Simulation summary

Compound  Case  Theory  Remark  Result
amorphous In-Ga-Zn-O (In:Ga:Zn = 2:1:1)  In atom (bonded to 4 O; to 5 O without the defect; 2.67 Å from the defect) at an O vacancy holding one H (charge -1; as H on metal; the missing O was bonded to 4 In; nearest metals In at 1.9 Å, In at 2.4 Å, In at 2.7 Å, In at 2.9 Å and In at 3.5 Å)  LAK on r2SCAN geometries  such values missed their lab check, which had only other elements; a learned potential made the glass; it may ionize in a larger cell; metals trap two of the electrons, and in HSE06 such forms are almost never as stable as charge +1  quadrupole coupling constant C_Q of ¹¹⁵In -253 MHz
a-InGaZnO4 model prepared by cooling at 3 K/ps  In atom (bonded to 6 O; 2.32 Å from the defect) at interstitial H (charge -1; as a hydroxyl; nearest metals In at 2.3 Å, Ga at 2.5 Å, In at 2.5 Å, Ga at 2.8 Å and Zn at 3.0 Å)  HSE06 on r2SCAN geometries  such values missed their lab check, which had only other elements; a learned potential made the glass; metals trap two of the electrons, and in HSE06 such forms are almost never as stable as charge +1  quadrupole coupling constant C_Q of ¹¹⁵In -169 MHz
amorphous In-Ga-Zn-O (In:Ga:Zn = 3:1:2)  In atom (bonded to 5 O and 1 H; to 6 O without the defect; 1.95 Å from the defect) at an O vacancy holding one H (charge +1; as H on metal; the missing O was bonded to 2 In and 2 Zn; nearest metals Zn at 1.9 Å, In at 2.1 Å, In at 2.9 Å, Zn at 3.1 Å and Ga at 3.1 Å)  LAK on r2SCAN geometries  such values missed their lab check, which had only other elements; a learned potential made the glass  quadrupole coupling constant C_Q of ¹¹⁵In -167 MHz
a-In-Ga-O (cation ratio In:Ga = 3:1)  In atom (bonded to 6 O at 2.05 to 2.29 Å), defect-free, quenched sample 2  HSE06 on r2SCAN geometries  such values missed their lab check, which had only other elements; a learned potential made the glass  quadrupole coupling constant C_Q of ¹¹⁵In -240 MHz
amorphous form of In2O3  In atom (bonded to 5 O at 2.05 to 2.18 Å), defect-free, quenched sample 3  r2SCAN with semicore states  such values missed their lab check, which had only other elements; a learned potential made the glass; the sign means little, as η is near 1  quadrupole coupling constant C_Q of ¹¹⁵In 148 MHz
amorphous In-Ga-Zn-O (In:Ga:Zn = 4:2:3)  In atom (bonded to 6 O; 3.97 Å from the defect) at interstitial H (charge +1; as a hydroxyl; nearest metals Zn at 2.4 Å, Zn at 2.5 Å, Ga at 2.6 Å, In at 2.7 Å and In at 2.8 Å)  HSE06 on r2SCAN geometries  such values missed their lab check, which had only other elements; a learned potential made the glass; the sign means little, as η is near 1  quadrupole coupling constant C_Q of ¹¹⁵In -158 MHz
amorphous In-Ga-Zn-O (In:Ga:Zn = 5:1:6)  In atom (bonded to 6 O at 2.10 to 2.31 Å), defect-free, quenched sample 4  LAK on r2SCAN geometries  such values missed their lab check, which had only other elements; a learned potential made the glass  quadrupole coupling constant C_Q of ¹¹⁵In 140 MHz
a-In-Zn-O (cation ratio In:Zn = 2:1)  In atom (with a share of the trapped electrons; neighbours O at 2.09, 2.20 and 2.33 Å; nearest metal In at 3.11 Å; 2.05 Å from the defect) at an O vacancy holding one H (charge -1; as H on metal; the missing O was bonded to 3 In; nearest metals In at 2.0 Å, In at 2.0 Å, In at 2.2 Å, In at 3.3 Å and In at 3.8 Å)  r2SCAN meta-GGA  such values missed their lab check, which had only other elements; a learned potential made the glass; the structure isn't a minimum in HSE06; it may ionize in a larger cell; metals trap two of the electrons, and in HSE06 such forms are almost never as stable as charge +1; includes a lasting rearrangement of the glass  quadrupole coupling constant C_Q of ¹¹⁵In -353 MHz; electric field gradient asymmetry parameter 0.40